vacant O site with 2 N occupying 2 adjacent O sites, near the amorphous HfO2/amorphous In2O3 interface, within non-crystalline In2O3, 1.3 Å from interface no. 1; HISS (remark: one site in one model; a nearby site is lower; a lower state of another sort isn't counted; a lower structure may be missing; the defect moves or rebonds away from this site; an unsure charge correction; not checked against measurements); passivation reaction energy (negative if exothermic) exchanging atoms with N2 molecules and O2 molecules (Fermi level at mid-gap of amorphous In2O3) 4.69 eV
O vacancy with 2 N in place of 2 O beside it near the interface of orthorhombic HfO2(100) on amorphous SiO2, at a depth of 0.3 Å in orthorhombic HfO2, measured from interface 1; HSE06 hybrid DFT (remark: one site in one model; the defect moves or rebonds away from this site; includes a wider rearrangement of the stack; not checked against measurements); passivation reaction energy (negative if exothermic) exchanging atoms with N2 molecules and O2 molecules (Fermi level at mid-gap of orthorhombic HfO2) 5.42 eV